DFT results

PBEsol ΔSCF on HSE06+D3(BJ) geometries predicts that an S atom (bonded to 3 Mo at 2.36 to 2.37 Å; 0.7 Å from the defect's centre; 1.7 Å into the monolayer MoS2 from the interface) at an S vacancy (charge -1; spin moment 1 μB; 1.5 Å into the monolayer MoS2 from the interface) in a stack of 1L MoS2 covered by amorphous SiO2 (remark: atoms' shifts narrowly missed their lab check; one small model of the interface; includes a wider rearrangement of the stack; atoms move off their sites) has a ΔEB^initial(S 2p) vs. the same atom without the defect of -0.48 eV and a core-hole screening contribution to the S 2p shift with respect to the same atom in the absence of the defect of 0.11 eV.